- Au₂InPd₇Sn₂ (space group Cm), at 20 GPa: v2-sregTM average DOS within approximately ±0.4 eV of the Fermi level 0.373 states/eV per atom
- GeS₂ (space group I4̄2d), +2% biaxial strain in the (100) plane: r2SCAN (remark: doubtful) reciprocal of the direction-averaged inverse hole effective mass 1.357 m0
- La₃Pt₂N₃P₂ (space group I4/mmm): PBEsol (remark: without LO-TO splitting) maximum zone-center phonon frequency (no LO-TO splitting) 865 cm⁻¹
- W₂Mo₂S₂Te₅Se (space group Cm), -1.5% biaxial strain in the (001) plane: r2SCAN+D3(BJ) me* 0.57 m0